Calculated properties

1. CsAuTe (Cmcm): PBEsol hole conductivity effective mass (directional harmonic mean) 0.602 m_0
2. ordered Sr0.5Ca0.5GeO3 (Pmma, no. 51), 2/2 superlattice: r2SCAN (remark: doubtful) hole conductivity effective mass (directional harmonic mean) 0.961 m_0
3. ordered Ba0.5Sr0.5SnN2 (I-4, no. 82), 1/1 superlattice: HSE06 hole conductivity effective mass (directional harmonic mean) 1.131 m_0
4. rutile-type ZrO2 (P42/mnm): HSE06 hole conductivity effective mass (directional harmonic mean) 1.842 m_0
5. Au3RbKCsAs2 (R-3m, no. 166), 2/2 superlattice: OFR2 hole conductivity effective mass (directional harmonic mean) 0.588 m_0
6. YInO3 (yttrium indium oxide) (P6_3/mmc, no. 194): PBEsol (remark: doubtful) hole conductivity effective mass (directional harmonic mean) 1.133 m_0
7. MgZnC (P3m1), 3 + 3 superlattice: mTASK hole conductivity effective mass (directional harmonic mean) 0.151 m_0
8. Ir2Sn2SeS (P-1), 4 + 4 superlattice: r2SCAN hole conductivity effective mass (directional harmonic mean) 0.377 m_0
9. SrTiO3 (strontium titanate) (Amm2, no. 38): r2SCAN (remark: doubtful) hole conductivity effective mass (directional harmonic mean) 1.151 m_0
10. BeMg2SSe2 (Imm2): PBEsol (remark: doubtful) hole conductivity effective mass (directional harmonic mean) 0.516 m_0
11. beta-CuRbC2: PBEsol (remark: doubtful) hole conductivity effective mass (directional harmonic mean) 0.976 m_0
12. AuAgGeO2 (C2/c, no. 15): PBEsol hole conductivity effective mass (directional harmonic mean) 0.420 m_0